DFT results

RuMo (P-6m2) was studied in DFT (LDA), where its mean atomic volume equals 14.0 Å³/atom. TiWCo6 intermetallic (P-6m2, #187) was studied in DFT-PBEsol, where its mean atomic volume equals 11.1 Å³/atom.